DFT results

Q: What does DFT (r2SCAN) give for In<sub>3</sub>Zr<sub>5</sub>Se in P6<sub>3</sub>/mcm, #193?
A: The average partial charge on zirconium by Bader partitioning is 1.18 e, the average partial charge on indium by Bader partitioning is -1.49 e and the average partial charge on selenium by Bader partitioning is -1.40 e.

Task: estimate the r2SCAN+rVV10 result for C<sub>17</sub>H<sub>16</sub>BrNO<sub>3</sub>S in P-1, #2.
Answer: average partial charge on carbon by Bader partitioning 0.07 e, average partial charge on hydrogen by Bader partitioning 0.06 e, average partial charge on oxygen by Bader partitioning -1.29 e, average partial charge on nitrogen by Bader partitioning -1.43 e, average partial charge on sulfur by Bader partitioning 3.17 e and average partial charge on bromine by Bader partitioning -0.09 e

Q: What does r2SCAN+U give for MnF<sub>3</sub> in Pm-3m, #221?
A: The average partial charge on manganese by Bader partitioning is 2.08 e and the average partial charge on fluorine by Bader partitioning is -0.69 e.

Q: What does DFT (r2SCAN) give for FrBiC<sub>2</sub>O<sub>6</sub> in C2/c, #15?
A: The average partial charge on francium by Bader partitioning is 0.92 e, the average partial charge on bismuth by Bader partitioning is 2.11 e, the average partial charge on carbon by Bader partitioning is 2.32 e and the average partial charge on oxygen by Bader partitioning is -1.28 e.